First-principles data

compound & symmetry & case & method & mean atomic volume [Å3/atom] \\
\hline
IrPtSi2 & Pmc21 & 3 + 3 superlattice & HSE & 14.5 \\
MnZnMo$_2$O$_8$ & P$\bar{1}$ & SL with (m, n) = (2, 2) & SevenNet-0 (machine-learned potential) & 11.7 \\
CrRuFeGa & F-43m & - & SevenNet-0 (machine-learned potential) & 12.7 \\
BaSrCu$_2$Ge$_4$ & Amm2 & SL with (m, n) = (1, 1) & r²SCAN & 21.7 \\